r2SCAN+rVV10 run on Na3TeO3F3 [R3, #146] finished: magnetization M = 0.00 Bohr magnetons per atom
r2SCAN+rVV10 run on Ga2SbAs [Pmc21] finished: magnetization M = 0.00 Bohr magnetons per atom
r²SCAN run on Ti2CrC2N [P-3m1, #164] finished: magnetization M = 0.00 Bohr magnetons per atom
r2SCAN+U run on Cs9Mn5F24 [P4/mmm, #123] (remark: the magnetic order is undecided) finished: magnetization M = 0.11 Bohr magnetons per atom
r2SCAN+rVV10 run on Cs2LiTlCl6 [Fm-3m, #225] finished: magnetization M = 0.00 Bohr magnetons per atom
GGA-PBE run on MgGe2F6 [Pnnm] finished: magnetization M = 0.00 Bohr magnetons per atom
r2SCAN+rVV10 run on EuBiO3 [P4/nmm, #129] (remark: the magnetic order is undecided) finished: magnetization M = 1.19 Bohr magnetons per atom
r²SCAN run on RbCu4S3 [P4/mmm, #123] finished: magnetization M = 0.00 Bohr magnetons per atom
HSE06+D3 run on PdPtI4 [C222_1, #20] finished: magnetization M = 0.00 Bohr magnetons per atom
r²SCAN run on BaPd3H6 [P6/mmm, #191] finished: magnetization M = 0.00 Bohr magnetons per atom
r2SCAN+rVV10 run on CdInCl3 [Pnma, #62] finished: magnetization M = 0.00 Bohr magnetons per atom
r²SCAN run on Ca2ZnGe [Fm-3m, #225] finished: magnetization M = 0.00 Bohr magnetons per atom
r²SCAN run on Ba2CaF6 [Immm, #71] finished: magnetization M = 0.00 Bohr magnetons per atom
r²SCAN run on TlFe(SeO4)2 [P-3, #147] finished: magnetization M = 0.00 Bohr magnetons per atom
r²SCAN run on ThTeCl2 [Pnma, #62] finished: magnetization M = 0.00 Bohr magnetons per atom
r²SCAN run on Sc3GaC [Cmcm, #63] finished: magnetization M = 0.20 Bohr magnetons per atom